DFT results

| compound | symmetry | case | theory | PAW-sphere p spin population of the atom [electrons] |
|---|---|---|---|---|
| monoclinic HfO2 | P21/c | S_O–Ti_Hf center, charge -1, spin 1/2, on the O site with 3 Hf at a mean 2.08 Å, about C1 symmetry, nucleus: O with 1 Ti at 1.91 Å and 2 Hf at 2.03 to 2.12 Å, 1.91 Å from the atom with the most spin | DFT-HSE06 | -0.010 |